Simulation summary

Cu₃Te₂Se (Imm2) | DFT-r2SCAN | copper 3d occupation number per atom 9.7 | occupied Cu 3d band center relative to the Fermi level -2.71 eV | tellurium 5s occupation number per atom 1.8 | occupied Te 5s band center relative to the Fermi level -11.35 eV | tellurium 5p occupation number per atom 4.5 | occupied Te 5p band center relative to the Fermi level -2.85 eV
SrMnGe3 (P63/mmc) | DFT-r2SCAN | manganese 3d occupation number per atom 5.8 | occupied Mn 3d band center relative to the Fermi level -2.59 eV | germanium 4s occupation number per atom 1.5 | occupied Ge 4s band center relative to the Fermi level -8.59 eV | germanium 4p occupation number per atom 3.1 | occupied Ge 4p band center relative to the Fermi level -2.90 eV
CeNiB4 (I4/mmm) | DFT-r2SCAN | cerium 5d occupation number per atom 2.2 | occupied Ce 5d band center relative to the Fermi level -3.74 eV | cerium 4f occupation number per atom 1.0 | occupied Ce 4f band center relative to the Fermi level -1.04 eV | nickel 3d occupation number per atom 8.6 | occupied Ni 3d band center relative to the Fermi level -2.58 eV
BiN₂F₃ (P2₁/m) | r²SCAN+rVV10 | fluorine 2p occupation number per atom 5.6 | mean energy of the filled fluorine 2p states measured from the valence band edge -2.21 eV
La₆AgTe₅ (C2/m) | r²SCAN+rVV10 | silver 4d occupation number per atom 9.7 | occupied Ag 4d band center relative to the Fermi level -5.18 eV | lanthanum 5d occupation number per atom 2.2 | occupied La 5d band center relative to the Fermi level -2.58 eV | lanthanum 4f occupation number per atom 0.2 | occupied La 4f band center relative to the Fermi level -2.23 eV
MgHf₂Rh₃ (P4/mmm) | DFT-r2SCAN | hafnium 5d occupation number per atom 2.9 | occupied Hf 5d band center relative to the Fermi level -3.47 eV | rhodium 4d occupation number per atom 8.4 | occupied Rh 4d band center relative to the Fermi level -3.24 eV
Hf₃V₂Ga₆ (Pmmn) | DFT-r2SCAN | gallium 4p occupation number per atom 2.3 | occupied Ga 4p band center relative to the Fermi level -3.31 eV
Rb₃ScSi₂O₇ (P6₃/mmc) | DFT-r2SCAN | oxygen 2p occupation number per atom 5.2 | mean energy of the filled oxygen 2p states measured from the valence band edge -2.21 eV
Nb₆C₅ (P3₁12) | DFT-r2SCAN | niobium 4d occupation number per atom 4.0 | carbon 2p occupation number per atom 3.2 | occupied C 2p band center relative to the Fermi level -4.72 eV
K₂F₁₃ (P-1) | DFT-r2SCAN | potassium 3p occupation number per atom 6.0 | mean energy of the filled potassium 3p states measured from the valence band edge -9.79 eV | fluorine 2p occupation number per atom 5.1 | mean energy of the filled fluorine 2p states measured from the valence band edge -2.94 eV
LiWCl₆ (P1) | r²SCAN+U+rVV10 | tungsten 5d occupation number per atom 4.1 | chlorine 3p occupation number per atom 5.4 | mean energy of the filled chlorine 3p states measured from the valence band edge -2.69 eV
TaNb4Se2S2 (C2/m) | DFT-r2SCAN | tantalum 5d occupation number per atom 4.0 | occupied Ta 5d band center relative to the Fermi level -2.92 eV | niobium 4d occupation number per atom 4.4 | occupied Nb 4d band center relative to the Fermi level -3.10 eV | selenium 4p occupation number per atom 4.3 | occupied Se 4p band center relative to the Fermi level -5.21 eV